{"compound": "TaMo5", "space_group": "Cmmm", "system": "-1% biaxial strain in the (001) plane", "method": "DFT-HSE06", "theoretical band gap [eV]": 0.0}
{"compound": "KCaAs", "space_group": "P4/nmm", "method": "DSH", "theoretical band gap [eV]": 2.6}
{"compound": "ordered Cd0.25Zn0.75S0.5Te0.5", "space_group": "Pm", "method": "B1WC", "theoretical band gap [eV]": 1.3}
{"compound": "MgZrCuZn", "space_group": "F-43m", "method": "SCAN", "theoretical band gap [eV]": 0.0}